First-principles data

single Rh adatom on Rh(111) with a 3:1 Rh:Ge mixed surface layer | PBEsol (remark: the added element's arrangement is assumed) | minimum adatom–Rh distance at the TS of the lowest-barrier hop: 2.39 Å | transition-state height above the clean surface's topmost atom, for the lowest-barrier hop: 1.86 Å | Bader charge in the transition state (TS) of the easiest hop: -0.03 e | Hirshfeld spin moment (absolute value) of the diffusing adatom at the top of the lowest hopping barrier: 0.00 μB
a single Mo adatom on two layers of pseudomorphic Rh on Ir(111) | PBEsol (remark: the added element's arrangement is assumed) | minimum adatom–Rh distance at the TS of the lowest-barrier hop: 2.22 Å | transition-state height above the clean surface's topmost atom, for the lowest-barrier hop: 1.59 Å | Bader charge in the transition state (TS) of the easiest hop: 0.69 e | Hirshfeld spin moment (absolute value) of the diffusing adatom at the top of the lowest hopping barrier: 0.00 μB
single Mo adatom on a 1-ML pseudomorphic Rh overlayer on Cu(111) | PBEsol (remark: the added element's arrangement is assumed) | shortest distance to an Rh atom at the most stable adsorption site: 2.27 Å | height above the topmost atom of the clean surface at the most stable adsorption site: 1.93 Å | QTAIM (Bader) charge at the minimum-energy site: 0.72 e | adatom local spin magnetic moment, magnitude, by Hirshfeld analysis at the energetically most favorable site: 0.00 μB | energy cost of moving from the fcc to the hcp hollow: -0.249 eV